DFT results

chalcopyrite Ga2PAs(110) slab, slab thickness = 17.7 Å by PBE+D3 → ionisation energy 5.09 eV
Ge2Si [C2/c], (001) surface, 6.5 Å film, hydrogen-capped by HSE06@PBE → ionisation energy 5.02 eV